Computed values

Compound; Space group; System; observed; Theory; Remark; Result
Cu3AsS4; P-43m; V substituting for As, 1 in 4; -; optB88-vdW; doubtful: the average over energy may be far from the value at the Fermi level itself, and can even change the other way; density of states within about 0.4 eV of the Fermi level 0.397 states/eV per atom
orthorhombic Ti₂OF₅; Imm2, orthorhombic; -; -; DFT (PBEsol); -; "density of states within about 0.4 eV of the Fermi level 0.449 states/eV per atom; spin polarisation near the Fermi level 55.60 %; largest spin moment on one atom 0.372 μB"
trigonal Mg₃Y₃AgCuZn; P3, trigonal; -; -; r2SCAN+SOC; -; density of states within about 0.4 eV of the Fermi level 0.783 states/eV per atom
Hf2Ti2VSe10; C2/m; -; -; r2SCAN+D3(BJ)-ATM; -; "density of states within about 0.4 eV of the Fermi level 0.293 states/eV per atom; spin polarisation near the Fermi level 51.52 %; largest spin moment on one atom 1.467 μB"
orthorhombic Sr₂Rh₄NiSb₃; C222, orthorhombic; -; -; r2SCAN+rVV10; -; "density of states within about 0.4 eV of the Fermi level 0.708 states/eV per atom; spin polarisation near the Fermi level -14.26 %; largest spin moment on one atom 0.801 μB"
SnGe; Cm; Bi substituting for Ge (next to 2 Ge and 2 Sn), 1 in 18; -; hybrid DFT (HSE06); -; density of states within about 0.4 eV of the Fermi level 0.111 states/eV per atom
hexagonal Hf₄Al₃; P6/mmm, hexagonal; yttrium on the hafnium site (Y_Hf) (14-fold site), biaxial ε∥ = +3% on (0001), 25% Y; -; DFT (r2SCAN); -; density of states within about 0.4 eV of the Fermi level 0.586 states/eV per atom
V6PtIn; Pm-3; neutral In vacancy, 32-atom cell; -; r2SCAN+rVV10; -; density of states within about 0.4 eV of the Fermi level 1.183 states/eV per atom
rhombohedral HfZrGe₂; R3̄m, rhombohedral; neutral vacancy on the zirconium sublattice (V_Zr), 28-atom supercell; -; DFT (r2SCAN); -; density of states within about 0.4 eV of the Fermi level 0.334 states/eV per atom
rhombohedral Rh₆Al₆Si₂Ge; R3̄, rhombohedral; -; -; HISS; -; "density of states within about 0.4 eV of the Fermi level 0.298 states/eV per atom; energy of mixing from Rh2Al2Si and Rh2Al2Ge in the P-3m1 structure 1.146 meV/atom"
LaY4Se5; R-3m; neutral H interstitial, 30-atom cell; -; hybrid DFT (HSE06); -; density of states within about 0.4 eV of the Fermi level 0.402 states/eV per atom
Co2B; I4/mcm; Na substituting for Co, 1 in 16; -; HSE12s; doubtful: the cell isn't fully relaxed; "density of states within about 0.4 eV of the Fermi level 0.172 states/eV per atom; spin polarisation near the Fermi level 9.07 %; net spin moment of the cell 30.01 μB; largest spin moment on one atom 2.619 μB"
tetragonal Pd₃Al; I4/mcm, tetragonal; neutral carbon interstitial (Cᵢ), 32-atom supercell; -; DFT (PBEsol); -; density of states within about 0.4 eV of the Fermi level 0.427 states/eV per atom
Ti2AgCu3; P3m1; -; -; DFT (PBEsol); -; density of states within about 0.4 eV of the Fermi level 0.749 states/eV per atom
tetragonal Rh₃Pd; P4/mmm, tetragonal; -; -; hybrid DFT (HSE06); -; density of states within about 0.4 eV of the Fermi level 1.040 states/eV per atom
rhombohedral Zr₄InTe₈; R3̄m, rhombohedral; -; -; r2SCAN+SOC; -; density of states within about 0.4 eV of the Fermi level 0.412 states/eV per atom
tetragonal Pt₃Al; I4/mcm, tetragonal; tungsten on the aluminum site (W_Al), site fraction 1/8; -; DFT-LDA; -; density of states within about 0.4 eV of the Fermi level 0.486 states/eV per atom
trigonal Sc₃RuGa₃Ge₂; P31m, trigonal; titanium on the scandium site (Ti_Sc), site fraction 1/9; -; hybrid DFT (HSE06); -; density of states within about 0.4 eV of the Fermi level 0.204 states/eV per atom
Sc2Pt8As; P4/mmm; neutral Pt vacancy (site 2 of 3), 33-atom cell; -; BEEF-vdW; -; density of states within about 0.4 eV of the Fermi level 0.384 states/eV per atom
tetragonal Ba₂In₅Al₃; P4̄m2, tetragonal; neutral vacancy on the aluminum sublattice (V_Al) (4-fold site), 30-atom supercell; -; DFT (r2SCAN); -; density of states within about 0.4 eV of the Fermi level 0.277 states/eV per atom
tetragonal PtNi₃Ge₂; P4mm, tetragonal; -; -; GAM; -; density of states within about 0.4 eV of the Fermi level 0.279 states/eV per atom
Sc2TiMnSi2; P-4m2; -; -; DFT (r2SCAN); doubtful; "density of states within about 0.4 eV of the Fermi level 0.602 states/eV per atom; spin polarisation near the Fermi level -18.17 %; largest spin moment on one atom 3.162 μB"
Ta4Se3S3; Pm; -; -; LAK; -; density of states within about 0.4 eV of the Fermi level 0.384 states/eV per atom
rhombohedral MgZr₃Rh₄; R3̄m, rhombohedral; neutral magnesium-on-rhodium antisite defect (Mg_Rh) (14-fold site), 32-atom supercell; -; r2SCAN+SOC; -; density of states within about 0.4 eV of the Fermi level 0.681 states/eV per atom
hexagonal Ta₄B₇P; P6/mmm, hexagonal; far configuration; -; HISS; -; density of states within about 0.4 eV of the Fermi level 0.270 states/eV per atom
tetragonal SrRu₂Ge₂; I4/mmm, tetragonal; -; -; DFT-LDA; -; density of states within about 0.4 eV of the Fermi level 0.502 states/eV per atom
monoclinic Mo₅Ge₃; C2/c, monoclinic; -; -; DFT (PBEsol); -; density of states within about 0.4 eV of the Fermi level 0.692 states/eV per atom
ZnWN2; P63mc; Si substituting for N (6-fold site), 6.25% Si; -; DFT (PBEsol); -; density of states within about 0.4 eV of the Fermi level 0.112 states/eV per atom
ScHfPd4Ga2; P-6m2; -; -; TASK; -; density of states within about 0.4 eV of the Fermi level 0.479 states/eV per atom
NaCl-type neptunium monosulfide; -; -; ordered moment 0.9 μB (NaCl type, for Np); LDA+U; -; "density of states within about 0.4 eV of the Fermi level 1.217 states/eV per atom; spin polarisation near the Fermi level 72.14 %; largest spin moment on one atom 3.665 μB"
tetragonal TiAgAl₂; P4mm, tetragonal; neutral vacancy on the aluminum sublattice (V_Al) (next to 8 Al and 4 Ti), 32-atom supercell; -; SG4; -; density of states within about 0.4 eV of the Fermi level 0.620 states/eV per atom
cubic LaYAgZn; F4̄3m, cubic; nickel on the silver site (Ni_Ag), site fraction 1/8; -; DFT-LDA; -; density of states within about 0.4 eV of the Fermi level 1.007 states/eV per atom